First-principles data

When antimonene/In2Se3-up bilayer is calculated with HSE06 with r²SCAN's spin-orbit shift (remark: unreliable, as it has next to no gap), the calculated band gap of the bottom layer is 1.50 eV and the calculated band gap of the top layer is 1.47 eV.
We ran HSE06 with r²SCAN's spin-orbit shift on PtTe2/In2Se3-tet bilayer and found that its calculated band gap of the bottom layer is 1.50 eV and its calculated band gap of the top layer is 0.646 eV.
When Mg(OH)2/MoSTe bilayer is calculated with HSE06 with r²SCAN's spin-orbit shift, the calculated band gap of the bottom layer is 1.49 eV and the calculated band gap of the top layer is 4.69 eV.
We ran HSE06 with r²SCAN's spin-orbit shift on InSe on PtS2 and found that its calculated band gap of the bottom layer is 2.62 eV and its calculated band gap of the top layer is 2.39 eV.
We ran HSE06 with r²SCAN's spin-orbit shift on PbO on PtSe2 and found that its calculated band gap of the bottom layer is 1.74 eV and its calculated band gap of the top layer is 3.56 eV.
When ZrSe2 on ZrS2 is calculated with HSE06 with r²SCAN's spin-orbit shift, the calculated band gap of the bottom layer is 1.98 eV and the calculated band gap of the top layer is 1.08 eV.
We ran HSE06 with r²SCAN's spin-orbit shift on GeBi2Te4/GaS bilayer and found that its calculated band gap of the bottom layer is 3.30 eV.
When WSSe/PtSeS bilayer is calculated with HSE06 with r²SCAN's spin-orbit shift, the calculated band gap of the bottom layer is 2.11 eV and the calculated band gap of the top layer is 1.90 eV.
When HfS3 on PbI2 is calculated with HSE06 with r²SCAN's spin-orbit shift, the calculated band gap of the bottom layer is 2.54 eV and the calculated band gap of the top layer is 1.94 eV.
We ran HSE06 with r²SCAN's spin-orbit shift on MoSi2N4 on GaSe and found that its calculated band gap of the bottom layer is 2.98 eV and its calculated band gap of the top layer is 2.40 eV.
We ran HSE06 with r²SCAN's spin-orbit shift on MoSTe/BiOI bilayer (remark: unreliable, as it has next to no gap) and found that its calculated band gap of the bottom layer is 2.01 eV and its calculated band gap of the top layer is 1.49 eV.
When WSeTe/WSe2 bilayer is calculated with HSE06 with r²SCAN's spin-orbit shift, the calculated band gap of the bottom layer is 1.72 eV and the calculated band gap of the top layer is 1.49 eV.
When WS2 on HfNI is calculated with HSE06 with r²SCAN's spin-orbit shift, the calculated band gap of the bottom layer is 1.37 eV and the calculated band gap of the top layer is 2.04 eV.
When LaOI/BiBrTe bilayer is calculated with HSE06 with r²SCAN's spin-orbit shift, the calculated band gap of the bottom layer is 1.41 eV and the calculated band gap of the top layer is 4.50 eV.
We ran HSE06 with r²SCAN's spin-orbit shift on PbO/SnS2 bilayer (remark: unreliable, as it has next to no gap) and found that its calculated band gap of the bottom layer is 2.46 eV and its calculated band gap of the top layer is 3.56 eV.
When BiClTe on ZrS3 is calculated with HSE06 with r²SCAN's spin-orbit shift, the calculated band gap of the bottom layer is 2.01 eV and the calculated band gap of the top layer is 1.54 eV.
When WSeTe/WTeSe bilayer is calculated with HSE06 with r²SCAN's spin-orbit shift, the calculated band gap of the bottom layer is 1.49 eV and the calculated band gap of the top layer is 1.49 eV.
When MgI2 on SnS is calculated with HSE06 with r²SCAN's spin-orbit shift, the calculated band gap of the bottom layer is 2.13 eV and the calculated band gap of the top layer is 4.25 eV.
When MoSTe/WSe2 bilayer is calculated with HSE06 with r²SCAN's spin-orbit shift, the calculated band gap of the bottom layer is 1.72 eV and the calculated band gap of the top layer is 1.49 eV.
When Mo0.25W0.75Se2/WTeSe bilayer is calculated with HSE06 with r²SCAN's spin-orbit shift, the calculated band gap of the bottom layer is 1.49 eV and the calculated band gap of the top layer is 1.74 eV.
We ran HSE06 with r²SCAN's spin-orbit shift on BiOCl/PtTe2 bilayer (remark: unreliable, as it has next to no gap) and found that its calculated band gap of the bottom layer is 0.646 eV and its calculated band gap of the top layer is 3.51 eV.
When MoS2/GaS bilayer is calculated with HSE06 with r²SCAN's spin-orbit shift, the calculated band gap of the bottom layer is 3.30 eV and the calculated band gap of the top layer is 2.07 eV.
When MoSSe/WSe2 bilayer is calculated with HSE06 with r²SCAN's spin-orbit shift, the calculated band gap of the bottom layer is 1.72 eV and the calculated band gap of the top layer is 1.94 eV.
We ran HSE06 with r²SCAN's spin-orbit shift on SnSb2Te4 on InSe and found that its calculated band gap of the bottom layer is 2.39 eV and its calculated band gap of the top layer is 0.585 eV.
When PtTeSe/PtSSe bilayer is calculated with HSE06 with r²SCAN's spin-orbit shift, the calculated band gap of the bottom layer is 2.11 eV and the calculated band gap of the top layer is 1.13 eV.
We ran HSE06 with r²SCAN's spin-orbit shift on HfSe2/MgPSe3 bilayer and found that its calculated band gap of the bottom layer is 3.04 eV and its calculated band gap of the top layer is 1.13 eV.
When ZrSeS/PtSeTe bilayer is calculated with HSE06 with r²SCAN's spin-orbit shift (remark: unreliable, as it has next to no gap), the calculated band gap of the bottom layer is 1.13 eV and the calculated band gap of the top layer is 1.38 eV.
We ran HSE06 with r²SCAN's spin-orbit shift on MoSeS/InSe bilayer and found that its calculated band gap of the bottom layer is 2.39 eV and its calculated band gap of the top layer is 1.94 eV.
When WSSe/MoTe2 bilayer is calculated with HSE06 with r²SCAN's spin-orbit shift, the calculated band gap of the bottom layer is 1.37 eV and the calculated band gap of the top layer is 1.90 eV.
When WSeTe/MoSe2 bilayer is calculated with HSE06 with r²SCAN's spin-orbit shift, the calculated band gap of the bottom layer is 1.79 eV and the calculated band gap of the top layer is 1.49 eV.
We ran HSE06 with r²SCAN's spin-orbit shift on MoSe2/Sb2Te3 bilayer and found that its calculated band gap of the bottom layer is 0.718 eV and its calculated band gap of the top layer is 1.79 eV.
We ran HSE06 with r²SCAN's spin-orbit shift on HfSeS/ZrS2 bilayer and found that its calculated band gap of the bottom layer is 1.98 eV and its calculated band gap of the top layer is 1.41 eV.